| formula | symmetry | method | lowest optical phonon at the zone centre (negative if imaginary) [cm⁻¹] |
|---|---|---|---|
| Fe1 Mo1 Ta2 | No. 225 | PET-OMat-S (machine-learned potential) | 156.1 |
| BaNbRhO6 | P312 | SevenNet-0 (machine-learned potential) | 66.71 |
| W3S4Te2 | Cm | SevenNet-0+D3(BJ) (machine-learned potential) | 51.82 |
| Sr2Ag2NiO2Se2 | I4/mmm | CHGNet 0.3.0 (machine-learned potential) | 34.76 |
| ordered AlAs0.4Sb0.6 | No. 8 | DFT-PBEsol | 56.50 |
| Sc6As5Se | C2/m | DFT-PBEsol | 114.6 |
| Ag2 As2 Ca1 Li2 | No. 166 | DFT-PBEsol | 60.42 |
| Ga3B2NP4 | R3m | MACE-MPA-0 (machine-learned potential) | 57.43 |
| Au1 Fe1 Sb4 | No. 14 | MACE-MPA-0 (machine-learned potential) | 47.34 |
| Cu1 Ni1 Ru2 | No. 123 | SevenNet-l3i5 (machine-learned potential) | 79.17 |
| Mg3 Pt7 | No. 12 | SevenNet-0 (machine-learned potential) | 50.18 |
| As2 Nb5 Si1 | No. 140 | DFT-PBEsol | 94.45 |
| C2 Ge1 In1 Sc4 | No. 187 | DFT-PBEsol | 61.30 |
| Al1 Co6 Ga5 | No. 65 | DFT-PBEsol | 116.5 |
| Au2 Ba1 In1 Sn1 | No. 129 | DFT-PBEsol | -29.30 |
| MgAg2SiTe4 | I-42m | DFT-PBEsol | 29.90 |